We ran WC on CuGaTeS (Cc) (remark: doubtful: it includes the strain energy of another functional's geometry) and found that its E_mix (ref. CuGaTe2 and CuGaS2, both I-42d) is 29.12 meV atom⁻¹.